formula, space group, method, theoretical E_gap [eV]
WPt intermetallic, "Amm2, #38", AM05, 0.0
PtCu2 intermetallic, "Fm-3m, #225", LDA, 0.0